Within DFT-r2SCAN, Co at the Σ9 (221)[1-10] symmetric tilt grain boundary in fcc Rh (substituting for Rh, 2.31 solute atoms per nm²) is found to have a closest Co-Rh approach of 2.40 angstrom, a net atomic charge of the Co solute from Bader analysis of 0.44 e, a Δδ_n (normal expansion, relative to clean GB) of -0.07 angstrom and a m_Co, magnetic moment of the Co solute of 2.16 Bohr magnetons.